{"formula": "HgLi2SiSe4", "sg": "I-42m", "xc": "r²SCAN", "mean atomic volume [Å3/atom]": 24}
{"formula": "RuNiLaSi2", "sg": "I-4m2", "xc": "r2SCAN+rVV10", "computed VBM–CBM gap [eV]": 0.0}